Computed values

According to HSE06, MgCoRuZr (F-43m) (remark: doubtful: a missing or small moment may come from starting with too little spin, or none) has an average volume per atom of 15.2 A^3/atom. According to r2SCAN, TaCsF3 (P6_3/mmc) has an average volume per atom of 18.7 A^3/atom. According to r2SCAN, Zn2CaO3 (Immm) (lattice parameters set to SrZn2O3 values) has an electron effective mass m* of 0.29 m_e. According to r2SCAN, Rh2V5Ta (P-4m2) ((001)-plane biaxial strain: +2%) has a strain along the (001) plane normal of -1.130 %. At the PBEsol level, Ir3Co2 (I4/mmm) (remark: doubtful: two programs disagree under PBEsol) shows a net magnetization of 0.40 Bohr magnetons per atom. At the PBEsol+DMFT level, NbBaP2O8 (P-3m1) (+2.25% [0001]/[1-100] shear strain) shows a maximum dynamically screened moment of a d shell in the paramagnetic state of 0.885 μB and a max. instantaneous d moment of 1.487 μB. At the MACE-MPA-0 (machine-learned potential) level, Ag7Mo (I4/mmm) (remark: not the ground state) shows an average volume per atom of 17.9 A^3/atom. According to PBEsol, Al4Pt2W2Nb (C222) (at p = 8 GPa) (remark: doubtful: the average over energy may be far from the value at the Fermi level itself, and can even change the other way) has a density of states within about 0.2 eV of the Fermi energy of 0.693 states/eV per atom.